DFT results

stannite copper zinc tin selenide, substitutional As impurity at the Cu site (As$_{Cu}$), 1 of 10 replaced | PBEsol+D3(BJ) (remark: doubtful: it includes the strain energy of another functional's geometry) | energy of substitution: 2.4 eV